Calculated properties

Within r2SCAN+rVV10, Pt_2 on fully CH₃-terminated Si(111) (one CH₃ on each top Si atom) (remark: this method missed its lab check; reactions weren't searched for, so a lower one may exist) is found to have an energy of the configuration with broken surface bonds relative to the lowest-energy intact one of -4.51 eV.